Computed values

At the AM05 level, monoclinic Pt2Rh3Co2 (C2/m) shows a density of states within about 0.2 eV of the Fermi level of 1.349 states/eV per atom, a spin polarisation near the Fermi level of -11.28 % and a largest spin moment on one atom of 1.888 μB.